Simulation summary

[HSE03] Ti2IrGe2 (P4/mnc): density of states within about 0.4 eV of the Fermi energy = 0.530 states/eV per atom
[HISS] Hf₃ZrBi₂As₂ (P3m1), (112̄0) face, film thickness 9.8 Å: density of states within about 0.2 eV of the Fermi energy = 0.295 states/eV per atom
[DFT (r2SCAN)] Hg₂Zn₂S₃Te (P3m1), (112̄0) face, film thickness 4.0 Å: surface energy σ = 0.12 J/m2
[DFT (PBEsol)] MgLu2B6 (P6/mmm): elastic stiffness coefficient c33 = 352.9 GPa, elastic stiffness coefficient c44 = 148.4 GPa, maximum zone-centre phonon frequency ω_max of the modelled cell = 690.3 cm⁻¹, isotropic Poisson ratio (VRH) = 0.137, polycrystalline longitudinal sound velocity = 7.167 km/s, polycrystalline shear wave velocity = 4.649 km/s
[MS-B86bl] MnIr₂Al₃ (P4/mmm), Ge_{Al} center (8-fold site), 1 out of 12: density of states within about 0.4 eV of the Fermi energy = 0.282 states/eV per atom, spin polarisation near the Fermi level = -14.77 %, net spin magnetisation per cell = 10.41 μ_B, largest single-site spin moment (m_max) = 2.708 μ_B
[r2SCAN+rVV10] PbC₂N₂S₂ (C2/c), neutral V_{C} center, supercell of 28 atoms: calculated maximum gap around the Fermi energy = 1.143 eV, calculated gap between the highest occupied and lowest unoccupied levels = 1.143 eV
[r2SCAN+SOC] AgCu2SbTe4 (I-42m): density of states within about 0.4 eV of the Fermi energy = 0.270 states/eV per atom
[hybrid DFT (HSE06)] K₂LiBO₃ (C2), neutral V_{O} center (site 2 of 3), supercell of 28 atoms: calculated maximum gap around the Fermi energy = 3.025 eV, calculated gap between the highest occupied and lowest unoccupied levels = 3.025 eV
[DFT (r2SCAN)] MgCuAs (P3m1): unit-cell parameter a = 4.122 Å, length of lattice vector c = 7.206 Å, theoretical density = 5.099 g/cm3, average nearest-neighbor distance ⟨dNN⟩ = 2.526 Å, minimum atomic pair distance r_min = 2.445 Å
[HSEsol] Sc2HfPd3Ge3 (Amm2), (010) surface, 17.4 Å film: work function φ = 3.60 eV
[vdW-DF2] InAl₅Sb₆ (P3m1), Ge_{In} center, 1 out of 4 (remark: doubtful: the moment doesn't fit the electron count, so bands are partly filled on this k-mesh): net spin magnetisation per cell = 0.555 μ_B, largest single-site spin moment (m_max) = 0.060 μ_B
[DFT (LDA)] Ga₃Al₄As₇ (Imm2), neutral V_{Al} center (site 2 of 2), supercell of 28 atoms: calculated maximum gap around the Fermi energy = 0.537 eV, calculated gap between the highest occupied and lowest unoccupied levels = 0.000 eV